Simulation summary

Q: What does DFT-PBEsol give for the point defect P_O (2-fold site) in α-V2O5 (1 in 20) (remark: doubtful: two programs disagree under PBEsol)?
A: The ΔE_sub is 5.6 eV.

Task: estimate the DFT-PBEsol result for Nb substituting for V in ZrVAg (P4/nmm) (1 in 8).
Answer: ΔE_sub 0.1 eV

Q: What does DFT-r2SCAN give for the point defect Zn_Ga (site 4 of 4) in Ga4Al3N7 (Cm) (1 in 8)?
A: The ΔE_sub is 2.7 eV.

Q: What does SevenNet-l3i5+D3(BJ) (machine-learned potential) give for In substituting for Ti (site 2 of 3) in Li2Ti6O13 (C2/m) (1 in 12)?
A: The ΔE_sub is 5.9 eV.

Task: estimate the DFT-r2SCAN result for Pb substituting for Ir (site 2 of 2) in FeIr3 (P4/mmm) (1 in 24).
Answer: ΔE_sub 1.7 eV

Task: estimate the BEEF-vdW result for Cl substituting for N in Zr4AlN2 (Cmcm) (1 in 8) (remark: doubtful: it includes the strain energy of another functional's geometry).
Answer: ΔE_sub 2.6 eV

Q: What does PET-OMat-S (machine-learned potential) give for Ga substituting for Pt (next to 5 Se and 1 Te) in Ti2Pt2Se7Te (Pm) (1 in 4) (remark: doubtful: it includes the strain energy of another functional's geometry)?
A: The ΔE_sub is 0.4 eV.

Q: What does r²SCAN+rVV10+SOC give for the point defect Mo_Ir in Cr3Ir (Pm-3n) (1 in 8)?
A: The ΔE_sub is 1.0 eV.

Task: estimate the r²SCAN+D3(BJ)-ATM result for Ga substituting for Bi in BiTaO4 (Pnc2) (1 in 4).
Answer: ΔE_sub -0.8 eV

Q: What does MS-B86bl give for the point defect Li_Ga in chalcopyrite AgGaTe2 (1 in 8) (remark: doubtful: it includes the strain energy of another functional's geometry)?
A: The ΔE_sub is 0.2 eV.

Task: estimate the DFT-PBEsol result for Cs substituting for Rb (5-fold site) in Rb2SiS3 (C2/m) (1 in 12).
Answer: ΔE_sub -0.1 eV

Task: estimate the DFT-HSE06 result for the point defect Cl_Te (site 3 of 7) in Cd2Hg3Zn2Te7 (Cm) (1 in 21) (remark: doubtful: it includes the strain energy of another functional's geometry).
Answer: ΔE_sub 0.6 eV

Task: estimate the DFT-r2SCAN result for the point defect Ta_Sc in ScNi2Cu4 (I4/mmm) (1 in 4).
Answer: ΔE_sub 1.8 eV

Q: What does DFT (LDA) give for Mg substituting for Zn in BaZn3P3 (Pm-3n) (1 in 12) (remark: doubtful: it includes the strain energy of another functional's geometry)?
A: The ΔE_sub is -0.2 eV.

Task: estimate the DFT-r2SCAN result for Cd substituting for In in Mg2InBi (Pmmn) (1 in 8) (remark: doubtful).
Answer: ΔE_sub 0.1 eV

Task: estimate the DFT-HSE06 result for the point defect Bi_Sn in HfCuSn (I4/mmm) (1 in 10).
Answer: ΔE_sub 0.6 eV